Compound & System & Functional & Remark & Result \\
\hline
C6* chain scission to 2 CCC* on Mo(321) & chain-C6: a chain of bare carbon atoms & harmonic transition-state theory on rev-vdW-DF2 & this method missed its lab check on barriers & log10 of the forward rate constant in s⁻¹ (200 °C) 3.9; log10 of the forward rate constant in s⁻¹ (300 °C) 5.5; log10 of the forward rate constant in s⁻¹ (400 °C) 6.7; log10 of the backward rate constant in s⁻¹ (300 °C, per site at unit coverages) 1.6 \\
reaction SiBr* → Br* + Si* on Si-terminated C49-TiSi2(021) (axes a < c < b) & - & harmonic transition-state theory on rev-vdW-DF2 & this method missed its lab check on barriers & log10 of the forward rate constant in s⁻¹ (200 °C) 6.5; log10 of the forward rate constant in s⁻¹ (300 °C) 7.6; log10 of the forward rate constant in s⁻¹ (400 °C) 8.3; log10 of the backward rate constant in s⁻¹ (300 °C, per site at unit coverages) 5.5 \\
reaction Rh(Me-amd)(CO)2* + H* → Rh(CO)2* + HMe-amd* on Rh(111) & HMe-amd: N,N'-dimethylacetamidine, Me-amd: N,N'-dimethylacetamidinate & harmonic transition-state theory on RPBE//rev-vdW-DF2 & DFT didn't follow the whole path & log10 of the forward rate constant in s⁻¹ (200 °C, per site at unit coverages) 6.0; log10 of the forward rate constant in s⁻¹ (300 °C, per site at unit coverages) 7.4; log10 of the forward rate constant in s⁻¹ (400 °C, per site at unit coverages) 8.3; log10 of the backward rate constant in s⁻¹ (300 °C, per site at unit coverages) 10.4 \\
the reaction cyclo[C(CH2CH3)(Si)CHCHCHCH]* → (EtCp)* + Si* on Si-terminated IrSi(011) (axes b < a < c) & - & harmonic transition-state theory on rev-vdW-DF2 & this method missed its lab check on barriers & log10 of the forward rate constant in s⁻¹ (200 °C) 8.4; log10 of the forward rate constant in s⁻¹ (300 °C) 9.3; log10 of the forward rate constant in s⁻¹ (400 °C) 9.9; log10 of the backward rate constant in s⁻¹ (300 °C, per site at unit coverages) 7.6 \\
the reaction CH3NCH2* → CH3NCH* + H* on Ir(111) & - & harmonic transition-state theory on RPBE//rev-vdW-DF2 & - & log10 of the forward rate constant in s⁻¹ (200 °C) 8.6; log10 of the forward rate constant in s⁻¹ (300 °C) 9.5; log10 of the forward rate constant in s⁻¹ (400 °C) 10.2; log10 of the backward rate constant in s⁻¹ (300 °C, per site at unit coverages) 4.3; log10 of the reaction probability per collision from the gas (300 °C) -2.1 \\
CH3CH(CH2)NC(CH3)NCH(CH3)CH3* dissociation to CH3CH(CH3)NC(CH3)NC(CH2)CH3* + H* on the CoSi(100) surface exposing both Co and Si & - & harmonic transition-state theory on rev-vdW-DF2 & this method missed its lab check on barriers; the barrier may be too low, as DFT didn't follow the whole path & log10 of the forward rate constant in s⁻¹ (200 °C) 5.5; log10 of the forward rate constant in s⁻¹ (300 °C) 6.8; log10 of the forward rate constant in s⁻¹ (400 °C) 7.7; log10 of the backward rate constant in s⁻¹ (300 °C, per site at unit coverages) 5.1 \\
reaction Ru(C2H5)Cp(CO)2* → Ru(CH3CH)Cp(CO)2* + H* on Ru(0001) & - & harmonic transition-state theory on r2SCAN+rVV10//rev-vdW-DF2 & the same calculation in rev-vdW-DF2 missed its lab check on barriers & log10 of the forward rate constant in s⁻¹ (200 °C) 11.9; log10 of the forward rate constant in s⁻¹ (300 °C) 12.1; log10 of the forward rate constant in s⁻¹ (400 °C) 12.3; log10 of the backward rate constant in s⁻¹ (300 °C, per site at unit coverages) 3.8; log10 of the reaction probability per collision from the gas (300 °C) 0.0 \\
reaction H2* → 2 H* on Si-terminated NiSi2(111) & - & harmonic transition-state theory on RPBE//rev-vdW-DF2 & - & log10 of the forward rate constant in s⁻¹ (200 °C) 0.6; log10 of the forward rate constant in s⁻¹ (300 °C) 2.1; log10 of the forward rate constant in s⁻¹ (400 °C) 3.1; log10 of the backward rate constant in s⁻¹ (300 °C, per site at unit coverages) 1.9; log10 of the reaction probability per collision from the gas (300 °C) -9.7 \\
elementary step W(CH3)Br* + * → WBr* + CH3* on W(110) & - & harmonic transition-state theory on rev-vdW-DF2 & this method missed its lab check on barriers & log10 of the forward rate constant in s⁻¹ (200 °C) 3.6; log10 of the forward rate constant in s⁻¹ (300 °C) 5.2; log10 of the forward rate constant in s⁻¹ (400 °C) 6.4; log10 of the backward rate constant in s⁻¹ (300 °C, per site at unit coverages) 6.6 \\
dissociation of adsorbed SiH2OH into SiHOH* and H* on Si-terminated t-WSi2(112) (tetragonal) & - & harmonic transition-state theory on r2SCAN+rVV10//rev-vdW-DF2 & the same calculation in rev-vdW-DF2 missed its lab check on barriers & log10 of the forward rate constant in s⁻¹ (200 °C) 5.0; log10 of the forward rate constant in s⁻¹ (300 °C) 6.4; log10 of the forward rate constant in s⁻¹ (400 °C) 7.5; log10 of the backward rate constant in s⁻¹ (300 °C, per site at unit coverages) 3.2 \\
CH2OH* dissociation to CHOH* + H* on the Al3Sc(111) surface exposing both Al and Sc & - & harmonic transition-state theory on optB88-vdW//rev-vdW-DF2 & the same calculation in rev-vdW-DF2 missed its lab check on barriers & log10 of the forward rate constant in s⁻¹ (200 °C) 1.3; log10 of the forward rate constant in s⁻¹ (300 °C) 3.3; log10 of the forward rate constant in s⁻¹ (400 °C) 4.7; log10 of the backward rate constant in s⁻¹ (300 °C, per site at unit coverages) 1.5 \\
CCHCHCHC* dissociation into CHCHCHC* and C* on the Ru/Si-terminated (110) surface of CsCl-type RuSi & - & harmonic transition-state theory on RPBE//rev-vdW-DF2 & - & log10 of the forward rate constant in s⁻¹ (200 °C) -5.2; log10 of the forward rate constant in s⁻¹ (300 °C) -2.0; log10 of the forward rate constant in s⁻¹ (400 °C) 0.2; log10 of the backward rate constant in s⁻¹ (300 °C, per site at unit coverages) 7.5 \\